DFT results

r2SCAN predicts that O4RbSTl (No. 63) has a minimum S–O interatomic distance of 1.48 Å, a minimum Tl–O interatomic distance of 2.84 Å and a minimum Rb–O interatomic distance of 2.94 Å.